Calculations on an O atom (of a hydroxyl; neighbours In at 2.09 Å (which has 5 O), In at 2.40 Å (4 O), In at 2.49 Å (6 O); H at 0.982 Å; 0.98 Å from the defect) at interstitial H (charge -1; as a hydroxyl; nearest metals In at 2.7 Å, In at 2.8 Å, In at 2.9 Å, In at 3.0 Å and In at 3.1 Å) in amorphous In2O3 with HSE06 ΔSCF on r²SCAN geometries (remark: a learned potential made the glass; it may ionize in a larger cell; metals trap two of the electrons, and in HSE06 such forms are almost never as stable as charge +1; without the cell's charged background, about 0.2 eV higher per unit of positive charge) yield a core-level O 1s binding-energy shift (relative to its element's mean in the defect-free film) of 0.88 eV.

Calculations on a Ga-for-Co substitution (Ga_Co) in cobalt silicide (CoSi2) [Fm-3m, #225] with RPBE (remark: not checked against measurements) yield a formation energy relative to that of Ga's most stable site (extreme Co-rich limit, where a native defect costs no energy) of 1.16 eV, a formation energy relative to that of Ga's most stable site (extreme Si-rich limit, where a native defect costs no energy) of 0.00 eV and a formation energy relative to that of Ga's most stable site (chemical potentials midway between their two extremes) of 0.48 eV.

Calculations on H at a vacancy trap on the Ta sublattice of tantalum nitride (TaN) [P-62m, #189] (energetically most favorable Ta site, H adjacent to 3 Ta and 6 N) with r2SCAN meta-GGA (remark: rough, from a coarse k-mesh) yield a relaxation volume of -2.0 Å³.

Calculations on oxygen interstitial in melt-quenched amorphous InGaZnO4 (270 K/ps) with HSE06 (relaxed in HSE06) (remark: a learned potential made the glass; not checked against measurements, and a related check on crystals missed) yield a standard deviation over sites of the effective correlation energy U of 0.46 eV.

With r²SCAN-D4/SMD//B3LYP-D4, we obtain for the reaction of HF with Si(OSiH3)2F–OSiH3 (model compound for SiO2) that cleaves the Si–O linkage in aqueous solution (3 additional explicit H₂O, etchant at 1 mol L⁻¹, associative reaction path) (remark: this method missed its lab check) a Gibbs energy barrier at 25 °C (largest rise from the reactants or any minimum reached first) of 46.0 kJ/mol and a log10 of the Eyring rate per bond in s⁻¹ (25 °C, 1 mol/L of etchant) of 4.7.

With r²SCAN+rVV10, we obtain for a polar o-phase (Pca21) Hf0.5Zr0.5O2 (001) film with 8 layers of metal ions and vacuum on both sides (slab with 2 O replaced per side in a 26 Å² cell (2 F per replaced atom), c as the polar axis, Hf planes alternating with Zr planes, positive/negative faces defined as cut) (remark: not checked against measurements) an energy of the crystal that it was cut from relative to the bulk monoclinic (P21/c) phase of 39.3 meV per cation.

Calculations on CH3CCH2(ads) → CH2CCH2(ads) + H(ads) on Al-terminated θ-phase CuAl2(001) with r²SCAN+rVV10//rev-vdW-DF2 (remark: not checked against measurements) yield a reaction energy (each species adsorbed separately) of 0.46 eV.

With r²SCAN+rVV10 with PBEsol's Born charges and ε∞, we obtain for anatase TiO2 with 1 Gd for Ti and 1 F for O in 8 formula units (lowest arrangement found, stress-free, space group Cm, the ideal anatase cell's axes a ≤ b, single domain at 0 K and fixed strain) (remark: this method missed its lab check; the cell is polar, so this may be a frozen ferroelectric's response) a permittivity between fields of ±1 MV/cm (along b) of 107, a polarization induced by 1 MV/cm (along b) of 9.42 μC/cm² and an energy density stored at 1 MV/cm (along b) of 3.92 J/cm³.

With transition-state theory on PBEsol with r²SCAN+rVV10's prefactor, we obtain for a single Cu adatom on Au(111) under 3% of biaxial compression (remark: not checked against measurements) a rate per path of hopping in the easiest direction (25 °C) of 6.6e+10 s⁻¹.

Calculations on TiI4* dissociation to TiI3* + I* on the Ti5Si3(0001) surface exposing both Si and Ti with r²SCAN+rVV10//rev-vdW-DF2 (remark: this method puts whole depositions too far uphill; run without spin, with rev-vdW-DF2's change with spin added; the program warned about an electronic state) yield a reaction energy (each species adsorbed separately) of -2.31 eV.

With PBE0-D3(BJ)/SMD//B3LYP-D4 with no outer waters, we obtain for the reaction [Hf(OH)6]²⁻ + C6H8O7 ⇌ [Hf(C6H5O7)(OH)3]²⁻ + 3 H2O in aqueous solution (ligand, in any protonation state: citrate) (remark: not checked against measurements, and ωB97M-V/SMD's mean absolute error on binding constants is 8.1 log units) a log10 of the equilibrium constant at 25 °C of 31.7.

With ωB97X-D3(BJ), we obtain for gaseous FeO⁺ (sextet, cation of: iron monoxide) a zero-point energy of 0.053 eV and a harmonic wavenumber of 848 cm-1.

Calculations on an O atom (bonded to 3 Ga; 2.65 Å from the defect) at an O vacancy holding one H (charge -1; as H on metal; the missing O was bonded to 3 Ga; nearest metals Ga at 1.7 Å, Ga at 1.9 Å, Ga at 2.2 Å, Ga at 2.7 Å and Ga at 3.2 Å) in amorphous Ga2O3 with LAK on r²SCAN geometries (remark: such values missed their lab check; a learned potential made the glass; metals trap two of the electrons, and in HSE06 such forms are almost never as stable as charge +1) yield a quadrupole coupling C_Q of ¹⁷O of 4.98 MHz.

Calculations on the reaction Hf* + F* + HI(g) → HfI* + HF(g) at a top Hf atom (originally bonded to 5 F and 1 O) on amorphous HfO2 with 6.7 F/nm² (periodic surface cell, 1.19 nm² in area) with r²SCAN+rVV10 (remark: not checked against measurements; one patch of a glass that a learned potential made; the surface is metastable, as it has a lower form) yield a reaction energy of the ligand's uptake of 0.29 eV.

With r²SCAN+rVV10//rev-vdW-DF2, we obtain for hydrogen atom transfer from adsorbed cyclo[CH2CH2CHCHCH] to the Ni/Si-terminated NiSi(111) surface to leave adsorbed cyclopentadiene (remark: not checked against measurements) a reaction energy (each species adsorbed separately) of 0.28 eV.

Calculations on the reaction MoCl5 → MoCl4* + Cl* at a full inhibitor layer of CF3C2H4SH (bound by CF3C2H4SH + OH* → C3H4SF3* + H2O; 2.7 per nm²) on amorphous Al2O3 with 7.2 OH per nm² (1.11 nm² cell, gas at 10 Pa) with transition-state theory on HSE06-D3(BJ)//r²SCAN+rVV10 (remark: not checked against measurements; a product has no bond to the surface, and might desorb; a surface atom is drawn up, over an unknown barrier; from a constrained structure, not a true saddle; one patch of a glass that a learned potential made; other bonds change too; the product can fall back, so it assumes a further step that takes 1 s; the slab has a lower form; with estimated vibrations) yield a log10 of the net rate per site in s⁻¹, ignoring competing reactions (250 °C) of -2.2, a log10 of the net rate per site in s⁻¹, ignoring competing reactions (400 °C) of -0.3 and a log10 of the net rate per site in s⁻¹, ignoring competing reactions (550 °C) of -2.1.

With HSE06 on r²SCAN geometries, we obtain for an In atom (bonded to 5 O; 3.60 Å from the defect) at an O vacancy (charge +2; the missing O was bonded to 2 In and 1 Zn; nearest metals Zn at 2.1 Å, In at 2.4 Å, In at 2.4 Å, Zn at 3.0 Å and In at 3.3 Å) in amorphous In-Ga-Zn oxide (In:Ga:Zn = 5:1:6) (remark: such values missed their lab check, which had only other elements; a learned potential made the glass; includes a lasting rearrangement of the glass) a quadrupole coupling C_Q of ¹¹⁵In of 179 MHz.

Calculations on the (2 2 -1) facet of tungsten silicide (WSi2) (C11b structure, unreconstructed, vicinal to (110), third lowest-energy edge termination in PBEsol at midway chemical potentials, whose least coordinated atom is W with 5 neighbours, with 1 fewer Si atom per period than the crystal and its terraces would have) with r²SCAN+rVV10 on rescaled PBEsol geometries (remark: not checked against measurements) yield a work function of 4.09 eV.

Calculations on monoclinic (P21/c) HfO2 with Al on 3.12% of the cation sites, Gd on 3.12% of the cation sites and compensating vacancies on 1.56% of the O sites (stress-free, one quasi-random Hf30AlGdO63 cell) with r²SCAN+rVV10 yield a density of 9.921 g/cm³ and an effective polar phonon frequency of 340 cm-1.

Calculations on CHNH2_ads → CNH2_ads + H_ads on aluminum-terminated RuAl(100) with rev-vdW-DF2 yield a C-H distance in the transition state (breaking bond) of 1.92 Å, a magnitude of the transition state's imaginary frequency (rigid slab) of 608 cm-1, a net Bader charge on the adsorbate in the transition state of -1.81 e and a zero-point correction to the forward barrier of -0.15 eV.

With RPBE on rescaled r²SCAN geometries, we obtain for a free-standing 0.43 nm diameter [100] nanowire of RhSi [Pnma] (6 atoms per repeat, as Rh3Si3) (remark: partly reconstructed from the ideal cut) a density of states at the Fermi level of 0.372 states/(eV atom).

With LAK on r²SCAN geometries, we obtain for a Zn atom (bonded to 4 O; 3.49 Å from the defect) at an O vacancy holding one H (charge +1; as H on metal; the missing O was bonded to 1 Ga and 3 Zn; nearest metals Zn at 1.5 Å, Zn at 2.1 Å, Zn at 2.1 Å, Ga at 2.4 Å and Zn at 3.4 Å) in amorphous GaZnO_x (Ga/Zn = 1/5) (remark: such values missed their lab check; a learned potential made the glass) a quadrupole coupling C_Q of ⁶⁷Zn of 26.6 MHz.

Calculations on hydrogen interstitial near the heterointerface of an amorphous Al2O3 film on amorphous SiO2 (z = 0.3 Å into a-SiO2 (z = 0 at interface 2), nearest bonded atoms 1 O at q = +1 and 1 Al at q = -1) with HISS (remark: one site in one model; a metastable level in HSE06; the H stays a proton, with its electrons on the stack's own atoms; the same calculation in HSE06 missed its lab check) yield a transition level above valence band of amorphous Al2O3 (+1/0) of 6.04 eV and a transition level above valence band of amorphous Al2O3 (0/-1) of 3.30 eV.

Calculations on Ti(NH3)I* dissociation to Ti(NH3)* + I* on the TiN(100) surface exposing both N and Ti with optB88-vdW//rev-vdW-DF2 (remark: the same calculation in rev-vdW-DF2 missed its lab check; the top lies below the separated reactants or products) yield an activation barrier from the adsorbed reactant of 0.60 eV.

With r2SCAN meta-GGA, we obtain for an In atom (bonded to 5 O at 2.08 to 2.55 Å) in amorphous InGaO_x (In/Ga = 3/1) (undefected host, quenched structure no. 1) (remark: such values missed their lab check, which had only other elements; a learned potential made the glass) a quadrupole coupling C_Q of ¹¹⁵In of -286 MHz and a field-gradient asymmetry η of 0.56.

With DFT-LDA, we obtain for B-doped wurtzite GaN with B on 8.33% of cation sites (zero external stress, random alloy modelled by one Ga44B4N48 SQS, no domain walls) (remark: not checked against measurements) an elastic constant C11 of 388 GPa, an elastic constant C12 of 142 GPa, an elastic constant C13 of 105 GPa, an elastic constant C33 of 426 GPa and an elastic constant C44 of 104 GPa.

Calculations on a Cl-for-P substitution (Cl_P) in zinc-blende InP with DD-RSH-CAM (remark: a further charge may be stable) yield a highest stable charge of 2 e and a lowest stable charge of 0.00 e.

With ωB97X-D3(BJ), we obtain for the formation of [Ir(SiH2Cl)(acac)Cl] from [Ir(acac)] and SiH2Cl2 by gas-phase oxidative addition (acac: acetylacetonate) a Hirshfeld charge on the Ir in the first reactant of 0.05 e, a Si-Cl distance (reacting bond in the second reactant) of 2.04 Å, a Si-Cl Mayer bond order (reacting bond in the second reactant) of 1.18 and a Hirshfeld charge on the Si in the second reactant of 0.35 e.

With r²SCAN-D4//ωB97X-D3(BJ), we obtain for the gas-phase dissociative electron attachment e⁻ + AlH2Cl → AlHCl⁻ + H (remark: not checked against measurements) a thermochemical threshold energy at 0 K of 1.99 eV.

Calculations on an extra N atom in amorphous Ti42Si8N50 (in one cell, at the most stable site, with nearby atoms Ti 2.00, Ti 2.02, Ti 2.05, Ti 2.12 Å away, without zero-point energy) with RPBE on rescaled r²SCAN geometries (remark: not checked against measurements; the glass itself settled at a site, which makes this unsure; a most stable site has a host atom moved to another place, and a lower one may have been missed; a learned potential made the glass) yield a solution energy at the most stable site (per atom, from N2 gas) of -1.56 eV.

With r²SCAN-D4//ωB97X-D3(BJ), we obtain for the gas-phase dissociation MoCpCl → MoCl + Cp (remark: not checked against measurements) a bond dissociation energy at 0 K of 3.60 eV.

Calculations on brittle cleavage parallel to the (11-20) crystallographic plane of Si3N4 [P63/m, #176] (structure type: β-Si3N4, cut: atoms of one plane split between the two sides, termination: N on both) with PBEsol on rescaled r²SCAN geometries (remark: not checked against measurements; this cut was chosen for its relaxed work, and a flat one may break fewer bonds) yield a rigid work of separation (both faces together, unrelaxed) of 7.49 J/m² and a peak traction (in rigid separation, estimated at r2SCAN's peak opening) of 56.8 GPa.